DFT results

We ran phonons alone in PBEsol, at 300 K on CaRhIr in Imma and found that its electron mean free path at 300 K is 2.6 nm.

When Zr2CdN in P63/mmc is calculated with phonons alone in PBEsol, at 300 K, the electron mean free path at 300 K is 7.5 nm.

When half-Heusler MgCuBi is calculated with phonons alone in PBEsol, at 300 K, the electron mean free path at 300 K is 19.3 nm.

When calcium nickel nitride in P4<sub>2</sub>/mmc is calculated with phonons alone in PBEsol, at 300 K, the electron mean free path at 300 K is 31.9 nm.

When ThGe in Fm-3m is calculated with phonons alone in r2SCAN, at 300 K, the electron mean free path at 300 K is 24.5 nm.

When L12 ScAl3 in Pm-3m is calculated with phonons alone in PBEsol, at 300 K, the electron mean free path at 300 K is 22.0 nm.

We ran phonons alone in PBEsol, at 300 K on La<sub>2</sub>YbPd<sub>2</sub> in Cmmm and found that its electron mean free path at 300 K is 4.2 nm.

We ran phonons alone in PBEsol, at 300 K on ScAlC in Cmcm and found that its electron mean free path at 300 K is 23.8 nm.

We ran phonons alone in PBEsol, at 300 K on Pd<sub>5</sub>TlP in P4/mmm and found that its electron mean free path at 300 K is 28.4 nm.

When ordered Hf<sub>0.5</sub>Zr<sub>0.5</sub>N in R-3m is calculated with phonons alone in PBEsol, at 300 K, the electron mean free path at 300 K is 6.0 nm.

We ran phonons alone in PBEsol, at 300 K on Cs<sub>3</sub>Ga<sub>8</sub>Sn in I-4m2 and found that its electron mean free path at 300 K is 2.7 nm.

We ran phonons alone in PBEsol, at 300 K on BaAuSi in P6<sub>3</sub>/mmc and found that its electron mean free path at 300 K is 4.1 nm.

We ran phonons alone in PBEsol, at 300 K on KAuZn<sub>2</sub> in R-3m and found that its electron mean free path at 300 K is 10.4 nm.

We ran phonons alone in PBEsol, at 300 K on lanthanum hexaboride in Pm-3m and found that its electron mean free path at 300 K is 24.4 nm.

We ran phonons alone in PBEsol, at 300 K on Sc<sub>2</sub>HfZrN<sub>4</sub> in P4/mmm and found that its electron mean free path at 300 K is 11.9 nm.

We ran phonons alone in PBEsol, at 300 K on Na<sub>2</sub>Ca<sub>2</sub>Rh<sub>3</sub>H<sub>12</sub> in Fmmm and found that its electron mean free path at 300 K is 66.5 nm.

We ran phonons alone in PBEsol, at 300 K on zirconium tin carbide MAX phase in P6<sub>3</sub>/mmc and found that its electron mean free path at 300 K is 9.6 nm.

When BaRh<sub>2</sub>P<sub>2</sub> in I4/mmm is calculated with phonons alone in PBEsol, at 300 K, the electron mean free path at 300 K is 4.6 nm.

When Nb<sub>2</sub>Zn<sub>3</sub>Ga<sub>3</sub> in R-3m is calculated with phonons alone in PBEsol, at 300 K, the electron mean free path at 300 K is 11.7 nm.

We ran phonons alone in PBEsol, at 300 K on Ni<sub>2</sub>BeSi in Fm-3m and found that its electron mean free path at 300 K is 10.8 nm.

We ran phonons alone in PBEsol, at 300 K on SrRuBH in P4/nmm and found that its electron mean free path at 300 K is 4.7 nm.

When NaIn<sub>2</sub> in Cmcm is calculated with phonons alone in PBEsol, at 300 K, the electron mean free path at 300 K is 8.5 nm.

When ScTaOs<sub>2</sub> in Fm-3m is calculated with phonons alone in PBEsol, at 300 K, the electron mean free path at 300 K is 101.3 nm.

When Hf<sub>2</sub>BTe in P6<sub>3</sub>/mmc is calculated with phonons alone in PBEsol, at 300 K, the electron mean free path at 300 K is 6.0 nm.